1. reaction Rh(EtCp)(chd)* → Rh(cyclo[CH2CHCHCHCHCH])(EtCp)* + H* on Rh(111) precovered with 7.6 CO per nm², 1.57 nm² cell, chd: 1,3-cyclohexadiene: rev-vdW-DF2 (remark: this method missed its lab check on clean surfaces' barriers) activation barrier from the adsorbed reactant 0.72 eV, energy of the transition state less that on the clean surface, both relative to the gas -0.66 eV